- α-cristobalite SiO2(101) with 4.9 single silanols per nm², band of the Si-O stretch of O bonded to Mg and Si (the higher in wavenumber of 2 such; one mode per cell) at the reacting site before the step Mg-O-H* + HfCl4 → Mg-O-HfCl3* + HCl (earlier: MgCp2 binds at O-H and loses Cp as CpH, then H2O replaces the grafted group's Cp with OH, releasing CpH), 1.6 nm² cell: rev-vdW-DF2 (remark: not checked against measurements; other bonds also changed, which the equation doesn't show) infrared intensity (per cell, field normal to the surface) 240 km/mol